{"compound": "Cu2In2O5", "space_group": "#13", "method": "r2SCAN", "effective mass of electrons [m_e]": 0.33}
{"compound": "nickel phosphorus triselenide (NiPSe3)", "space_group": "#148", "method": "r2SCAN+rVV10 shifted to the HSE06 gap", "refractive index n (λ → ∞)": 2.96, "ε_inf": 8.74, "index of refraction at 589 nm": 3.41, "birefringence Δn at long wavelengths": 0.664, "birefringence value (Δn) at λ = 589 nm": 1.021, "energy at which direct absorption first reaches 1 per micrometre [eV]": 2.50}
{"compound": "HfVCAs", "space_group": "#164", "method": "r2SCAN", "electronic DOS at the Fermi energy [per eV per atom]": 0.25}
{"compound": "TlTa(AsO4)2", "space_group": "#164", "method": "r2SCAN", "As–O nearest-neighbor distance [Å]": 1.62, "Ta–O nearest-neighbor distance [Å]": 1.96, "Tl–O nearest-neighbor distance [Å]": 3.18}
{"compound": "VMo4", "space_group": "#166", "method": "r2SCAN", "minimum Mo–Mo interatomic distance [Å]": 2.68, "V–Mo nearest-neighbor distance [Å]": 2.70}
{"compound": "NiPdAlF6", "space_group": "C2/c", "method": "r2SCAN+U", "average volume per atom [Å³/atom]": 12.9}
{"compound": "SbO(PO4)", "space_group": "#19", "method": "r2SCAN", "B/G ratio": 1.36, "longitudinal sound velocity [km/s]": 6.22, "transverse sound velocity [km/s]": 3.79, "Debye-averaged speed of sound [km/s]": 4.18, "T_Debye [K]": 526, "minimum phonon thermal conductivity [W/(m·K)]": 1.4}
{"compound": "Hf4Zn2CN", "space_group": "#164", "method": "r2SCAN", "shear modulus μ [GPa]": 84.6, "Young modulus [GPa]": 212, "Poisson ratio": 0.25, "mass density [g/cm³]": 11.4, "K [GPa]": 141, "universal anisotropy index A^U": 0.33}
{"compound": "VIr2Pt", "space_group": "Ama2", "method": "r2SCAN", "V–Ir nearest-neighbor distance [Å]": 2.67, "minimum Ir–Ir interatomic distance [Å]": 2.68, "Ir–Pt nearest-neighbor distance [Å]": 2.68}
{"compound": "Ba2AmSbO6", "space_group": "R-3", "method": "HSE06", "calculated band gap [eV]": 2.71}
{"compound": "CuMg2Nb2O8", "space_group": "#15", "method": "r2SCAN+U", "Nb–O nearest-neighbor distance [Å]": 1.83, "Cu–O nearest-neighbor distance [Å]": 1.92, "Mg–O nearest-neighbor distance [Å]": 1.98}
{"compound": "C10H12F6FeN4O6S2", "space_group": "P-1", "method": "r2SCAN+rVV10 shifted to the HSE06 gap", "energy at which direct absorption first reaches 1 per micrometre [eV]": 5.99, "calculated optical absorption onset relative to Eg [eV]": 2.15, "energy at which direct absorption first reaches 10 per micrometre [eV]": 6.03, "coefficient of direct absorption for 589 nm light [per μm]": 0.00, "ideal solar cell efficiency η (thickness L = 0.5 μm, direct absorption) [%]": 0.0}
{"compound": "Ti8Al3", "space_group": "#12", "method": "r2SCAN", "free-carrier plasma frequency [eV]": 1.74, "RMS Fermi velocity [×10⁵ m/s]": 1.71, "λ × ρ0 [×10⁻¹⁶ Ω m²]": 30.3, "ħω_p,min [eV]": 1.14, "largest principal value of ωp [eV]": 2.21, "product of bulk resistivity and mean free path (ρ0λ) along the optimal axis [×10⁻¹⁶ Ω m²]": 19.9}
{"compound": "TlPb2YCl8", "space_group": "#10", "method": "r2SCAN+rVV10", "average volume per atom [Å³/atom]": 31.4}
{"compound": "Ca2YSbO6", "space_group": "#148", "method": "r2SCAN shifted to the HSE06 gap", "energy at which direct absorption first reaches 1 per micrometre [eV]": 6.13, "calculated optical absorption onset relative to Eg [eV]": 0.34, "energy at which direct absorption first reaches 10 per micrometre [eV]": 6.48, "coefficient of direct absorption for 589 nm light [per μm]": 0.00, "ideal solar cell efficiency η (thickness L = 0.5 μm, direct absorption) [%]": 0.0}
{"compound": "monoclinic samarium sesquioxide", "method": "r2SCAN", "remark": "4f levels left out", "mass density [g/cm³]": 7.74, "measured": "density 7.68 g/cm³ (monoclinic)"}